Calculated properties

DFT (r2SCAN) gives YHF in F4̄3m (8 GPa) a volume of 12.2 Å³/atom. DFT (LDA) gives TlInI₂ in P4/mmm a volume of 33.8 Å³/atom.